r2SCAN meta-GGA gives the H interstitial (H_i) in zinc-blende boron nitride (in the q = +1 charge state) (remark: rough, as an atom is too loosely held to be harmonic) an on-site IFC of H (softest axis) of 1.9 eV/Å², an intermediate principal value of the onsite force-constant tensor Φii of the hydrogen atom of 6.5 eV/Å² and a largest eigenvalue of the on-site force-constant matrix of H of 44.2 eV/Å².
r2SCAN meta-GGA predicts that the H interstitial (H_i) in zinc-blende aluminum phosphide (in the q = +1 charge state) (remark: rough, as an atom is too loosely held to be harmonic) has an on-site IFC of H (softest axis) of 0.3 eV/Å², an intermediate principal value of the onsite force-constant tensor Φii of the hydrogen atom of 0.3 eV/Å² and a largest eigenvalue of the on-site force-constant matrix of H of 20.5 eV/Å².
DFT (PBEsol) gives the H interstitial (H_i) in diamond cubic silicon [Fd-3m, No. 227] (in the q = -1 charge state) (remark: from a small supercell, whose images affect the defect strongly) an on-site IFC of H (softest axis) of 1.5 eV/Å², an intermediate principal value of the onsite force-constant tensor Φii of the hydrogen atom of 1.5 eV/Å² and a largest eigenvalue of the on-site force-constant matrix of H of 2.7 eV/Å².
HSE06 hybrid DFT gives interstitial H in zinc-blende GeSi [F-43m] (ordered model, charge -1) (remark: from a small supercell, whose images affect the defect strongly) an on-site IFC of H (softest axis) of 2.4 eV/Å², an intermediate principal value of the onsite force-constant tensor Φii of the hydrogen atom of 2.4 eV/Å² and a largest eigenvalue of the on-site force-constant matrix of H of 7.2 eV/Å².